Computed values

* Si(100)-2×1 with the dangling bond of every dimer atom saturated by one Cl, etch step (*Si)2(*SiCl)SiCl + ClF3(g) → (*Si)2SiClF + *SiCl(ClF2) (ClF3 breaking the Si-Si dimer bond), 1.18 nm² cell: HSE06-D3(BJ)//r2SCAN+rVV10 (remark: not checked against measurements) adsorption energy E_ads before reaction (negative = exothermic) -0.06 eV, energy change on forming the product from the separated reactants -1.29 eV, reaction energy at the most favourable site found (product relative to separated reactants) -3.54 eV
* pristine tantalum (110) substrate, O atom (bonded to H and C, and to 2 Ta of the surface) of intact adsorbed iPrOH, coverage 0.81 per nm²: r2SCAN on r2SCAN+rVV10 geometries (remark: at best metastable, as a reacted form is lower) ground-state QTAIM charge of O -1.30 e, Bader charge on O in the core-hole state, including the charge of the hole -1.03 e, change in adsorbate Bader electron population from the ground state to the core-hole state (overestimates electron transfer) 0.55
* zinc-blende GeSi in F-43m, O on Ge's site: DD-RSH-CAM (remark: a less sure level; unreliable, as a larger cell changes the relaxation energy greatly) E_rel (e⁻ capture at q = 0) 0.15 eV
* rutile TiO₂, substitutional Ru on the Ti site, charge 0, spin 1, about D2h symmetry: PBEsol on HSE06 geometries spin population summed over all O atoms 0.62 electrons, spin population summed over all Ru atoms 1.29 electrons, spin population summed over all Ti atoms 0.09 electrons
* uncoated RuAl(110) substrate, ordered monolayer of the alkyne C12H5F17 (R-C≡CH → RCC* + ½ H2, R = 1H,1H,2H,2H-perfluorodecyl), 2.28 molecules per nm², 2 per cell: r2SCAN+rVV10 on rev-vdW-DF2 geometries (remark: this kind of calculation missed its lab check; r2SCAN+rVV10's magnetism here may be an artefact; such changes were mostly too negative) work-function modification Δϕ due to the coating -0.05 eV
* amorphous In-Ga-Zn oxide (In:Ga:Zn = 1:3:6), Zn atom (bonded to 4 O; to 5 O without the defect; 2.58 Å from the defect) at an O vacancy with one H 4.0 Å away (charge -1; as H on metal; the missing O was bonded to 2 Ga and 2 Zn; the metals nearest to the vacant site are Ga at 1.3 Å, Zn at 1.8 Å, Zn at 2.0 Å, Zn at 3.1 Å and Ga at 3.6 Å): LAK on r2SCAN geometries (remark: such values missed their lab check; a learned potential made the glass; metals trap two of the electrons, and in HSE06 such forms are almost never as stable as charge +1; includes a lasting rearrangement of the glass) C_Q(⁶⁷Zn) 30.2 MHz
* α-cristobalite SiO₂ (101) with silanol number α_OH = 4.9 nm⁻² (single silanols), C atom (in CHO2Ru; bonded to H and 2 O) of the adsorbed product of the step O-Ru(C5H5)* + HCOOH → O-Ru(O2CH)* + CpH (earlier: RuCp2 binds at O-H and loses Cp as CpH), coverage 0.61 per nm²: PBEsol ΔSCF on r2SCAN+rVV10 geometries (remark: its lab check passed, but had no case like this; the product may have lower forms; less sure, as electrons probably drifted into a level that the hole pulls down) C 1s core ionization energy (relative to the vacuum level of the surface with no adsorbate, calibrated using one experimental peak) 293.69 eV
* ScAl in Pm3̄m, cubic, vacancy-assisted Pt migration, on Al's site, paired with a vacancy of Al, rich limits set by the pure elements or spontaneous vacancies, ignoring other compounds: RPBE on r2SCAN geometries (remark: the same calculation in r2SCAN missed its lab check; the whole cell distorts, so it may depend on the cell's size; an upper bound; diffusion in real samples may be far faster) diffusion activation energy at the equilibrium vacancy concentration under Sc-rich conditions 2.55 eV, diffusion activation energy at the equilibrium vacancy concentration under Al-rich conditions 3.42 eV
* InAl₃P₄ in P4̄3m, cubic, substitutional Re on the Al site, an ordered alloy: DD-RSH-CAM highest thermodynamically stable charge state 2 e, lowest stable net charge -1 e
* beta-Si₃N₄ in P6₃/m, hexagonal, substitutional Tc on the Si site, net spin 3 μB at charge -4 and 2 μB at charge -5: HISS (remark: one charge is never the lowest (negative U); an unsure charge correction; such values missed their lab check) ΔE_rel at q = -4, initial geometry q = -5 0.62 eV, HR factor, q = -4, starting at the q = -5 geometry 9.3, energy of the effective phonon mode at charge -4, 1D configuration coordinate for the -4/-5 transition 54 meV, ΔE_rel at q = -5, initial geometry q = -4 0.61 eV, HR factor, q = -5, starting at the q = -4 geometry 9.1, energy of the effective phonon mode at charge -5, 1D configuration coordinate for the -4/-5 transition 54 meV
* CH₃C(CH₂)N* dissociating to CH₂C(CH₂)N* + H* on Al/Cu-terminated η2-CuAl(001) (b < c < a): harmonic transition-state theory on optB88-vdW//rev-vdW-DF2 (remark: the same calculation in rev-vdW-DF2 missed its lab check on barriers; the barrier may be too low, as DFT didn't follow the whole path) log10(k_1/s⁻¹), forward step, T = 200 °C 2.1, log10(k_1/s⁻¹), forward step, T = 300 °C 3.9, log10(k_1/s⁻¹), forward step, T = 400 °C 5.2, log10(k_rev/s⁻¹) at 300 °C, per site at unit coverages 4.9
* bare monoclinic WO3(001), band of the W-O stretch of O bonded to Mo and W (mixed with the Mo-O stretch of O bonded to Mo and W; Mo-Cl stretch of Cl bonded to Mo; one mode per cell) at the reacting site after the step MoO2Cl2 → MoO2Cl* + Cl*, 1.1 nm² cell: rev-vdW-DF2 (remark: the product may have lower forms) mean bond distance of the stretching bonds 1.938 Å
* nitrogen substituting for oxygen near the interface of amorphous Al₂O₃ on amorphous InGaZnO₄, 0.2 Å into the amorphous InGaZnO4 from interface 1: HSE06 hybrid DFT (remark: one site in one model; one charge is only metastable; the glass itself may hold the carrier; includes a wider rearrangement of the stack; its depth differs with its charge; this method missed its lab check) thermodynamic charge-state transition energy (+4/+3) measured from the valence band top of amorphous InGaZnO₄ 3.24 eV
* reaction TiCpCl3* → Ti(cyclo[CCHCHCHCH])Cl3* + H* on Si/Ti-terminated C54-TiSi2(131) (axes a < b < c): harmonic transition-state theory on optB88-vdW//rev-vdW-DF2 (remark: the same calculation in rev-vdW-DF2 missed its lab check on barriers; the barrier may be too low, as DFT didn't follow the whole path; a much lower path may exist; it probably has a faster way to split) log10(k_1/s⁻¹), forward step, T = 200 °C -4.2, log10(k_1/s⁻¹), forward step, T = 300 °C -1.3, log10(k_1/s⁻¹), forward step, T = 400 °C 0.7, log10 of the reaction probability per incident gas molecule at 300 °C 0.0
* amorphous phase of GeS₂, one Xe atom, at one cell's bottleneck, centred 1.48 Å from the nearest atom of the undisturbed glass, closest contact Xe to S 3.29 Å, at the transition state: r2SCAN+rVV10 (remark: a learned potential made the glass; the barrier is only a lower bound for its path; the top is approximate, as no saddle converged) highest harmonic eigenfrequency of the guest with the glass immobilised 90 1/cm, guest harm. vib. freq. (2nd highest, glass fixed) 70 1/cm
* a-In–Ga–Zn–O with cation ratio In:Ga:Zn = 1:1:4, O atom (of those within 4 Å) whose 1s level changes most at an O vacancy holding one H (charge +1): HSE06 on r2SCAN geometries (remark: such values missed their lab check; a learned potential made the glass; some sites include a lasting rearrangement of the glass) mean magnitude of the ¹⁷O quadrupolar coupling constant C_Q over 18 sites 3.04 MHz, unsigned ¹⁷O QCC (C_Q), min. over 18 sites 1.09 MHz, largest absolute ¹⁷O quadrupole coupling constant C_Q among 18 sites 5.79 MHz, 1σ spread in the magnitude of C_Q(¹⁷O) across 18 sites 1.27 MHz, mean abs(C_Q) of ¹⁷O bonded to 1 Ga and 3 Zn (4 sites) 3.08 MHz, mean abs(C_Q) of ¹⁷O bonded to 2 In and 2 Zn (4 sites) 2.80 MHz
* interstitial O in amorphous In-Zn-O with an In/Zn atomic ratio of 5/1, at a site where it rests at charge 0 as a peroxide ion, with O bonded to In at 2.13 Å, In at 2.21 Å, and O bonded to In at 2.14 Å, In at 2.33 Å, In at 2.63 Å: HSE06 hybrid DFT (remark: a learned potential made the glass; not checked against measurements, and a related check on crystals missed; a single hole may be bound too weakly; one site in one model; includes a lasting rearrangement of the glass) (0/-1) acceptor level below the conduction band -0.10 eV
* cyclo[C(CH₃)(SiCl)CHCHCHCH](ads) → MeCp(ads) + SiCl(ads) on ZrSi₂(021) with Si termination (c < a < b setting): r2SCAN+rVV10//rev-vdW-DF2 (remark: not checked against measurements) energy of reaction with all species adsorbed separately -0.92 eV
* reaction N₂H₄* → NH₂NH* + H* on Ru(101̄5) precovered with 2.2 TMM per nm², 1.35 nm² cell, tmm: trimethylenemethane: rev-vdW-DF2 (remark: the layer has a lower arrangement that the search missed; counts from the reactant's rearranged layer; the search may have missed a lower arrangement of the layer) stretched N-H bond length in the TS geometry (bond breaking) 1.51 Å, abs(ν_imag) at the TS, rigid slab 1138 1/cm, net adsorbate charge at the transition state from Bader analysis -0.18 e, zero-point energy contribution to the forward activation barrier -0.24 eV
* a-In–Ga–Zn–O with cation ratio In:Ga:Zn = 2:3:1, O atom (bonded to 2 In and 1 Ga at 1.81 to 2.18 Å), defect-free, quenched sample 7: HSE06 on r2SCAN geometries (remark: such values missed their lab check; a learned potential made the glass) nuclear quadrupole coupling constant C_Q of ¹⁷O 4.87 MHz
* Ir in Fm3̄m, cubic, (111) cleavage through a layer of substitutional Os on Ir sites, 3.91 Os per nm² or 1 per 4 primitive cells of the plane, neutral cell, cut between atomic planes 2.22 Å apart: r2SCAN meta-GGA rigid-body separation energy E_sep at a crack opening of 0.25 Å 0.592 J/m², rigid-body separation energy E_sep at a crack opening of 0.45 Å 1.446 J/m², rigid-body separation energy E_sep at a crack opening of 0.65 Å 2.302 J/m², rigid-body separation energy E_sep at a crack opening of 0.9 Å 3.205 J/m², rigid-body separation energy E_sep at a crack opening of 1.4 Å 4.358 J/m², rigid-body separation energy E_sep at a crack opening of 2.2 Å 5.067 J/m²
* intact Si-N bond near the Si₃N₄/Si interface on the (001) face, 1.7 Å into the amorphous Si3N4 from interface 2, total charge 0, reaction: among the atoms of Si-N + H2, a step that breaks H-H and forms Si-H and N-H: r2SCAN+rVV10 (remark: one path at one site in one model; a more direct path may be much lower; not checked against measurements) activation barrier in the forward direction 2.45 eV, activation energy for the reverse reaction, E_a,r 1.16 eV
* a-In–Ga–Zn–O with cation ratio In:Ga:Zn = 5:1:3, Zn atom (bonded to 4 O; 2.99 Å from the defect) at an O vacancy holding two H (charge 0; as two H on metals; the missing O was bonded to 2 In and 2 Zn; nearest metals In at 2.1 Å, Zn at 2.3 Å, In at 2.4 Å, Zn at 2.6 Å and Zn at 3.7 Å): HSE06 on r2SCAN geometries (remark: such values missed their lab check; a learned potential made the glass) C_Q(⁶⁷Zn) -24.6 MHz
* In2O3 (Ia-3) with Cl on 1.04% of the O sites (4.8×10²⁰ cm⁻³), periodic array of neutral dopants, at the undoped r2SCAN lattice, no spin-orbit coupling: TASK on r2SCAN geometries (remark: not checked against measurements) electron–dopant coupling strength (RMS matrix element × cell volume, Δk = 0.54 Å⁻¹, 0.99 eV from the CB edge) 26 eV Å³